Calculated properties

## reaction Mo(CH2CHCH2)Cp(CO)2* → Mo(CH2CHCH2)Cp(CO)* + CO* on Mo(110) precovered with 1.7 CH2CHCH2 per nm², in-plane cell area 1.75 nm²
rev-vdW-DF2 results
Mo-C distance in the transition state (breaking bond): 2.76 Å
magnitude of the transition state's imaginary frequency (rigid slab): 53 cm-1
net Bader charge on the adsorbate in the transition state: -2.86 e
zero-point correction to the forward barrier: -0.01 eV